V3ScMn2Mg8LiO15 in Cm by HSE → calculated energy gap 3.19 eV
V2PdZnO6 in C2/m by r2SCAN+U → ΔH_f -1.94 eV per atom